compound & system & functional & remark & result \\
\hline
amorphous Ga-Zn oxide (Ga:Zn = 1:1) & O atom (bonded to 1 Ga and 2 Zn at 1.81 to 2.03 Å), defect-free, quenched sample 3 & HSE06 on r²SCAN geometries & such values missed their lab check; a learned potential made the glass & oxygen-17 quadrupolar coupling C_Q 4.61 MHz \\
amorphous In-Ga-O with In:Ga = 1:5 & Ga atom (bonded to 5 O; 2.77 Å from the defect) at an O vacancy holding one H (charge +1; as H on metal; the missing O was bonded to 1 In and 2 Ga; nearest metals Ga at 1.7 Å, In at 2.2 Å, Ga at 2.8 Å, Ga at 3.0 Å and Ga at 3.3 Å) & r2SCAN meta-GGA & not checked against measurements; a learned potential made the glass; includes a lasting rearrangement of the glass; without the cell's charged background, about 0.2 eV higher per unit of positive charge; with the core hole its sign may differ & initial-state chemical shift of the Ga 1s binding energy from its mean in the defect-free film 0.51 eV; initial-state Ga 1s core-level shift (CLS) from the same atom's binding energy in the pristine structure 0.40 eV \\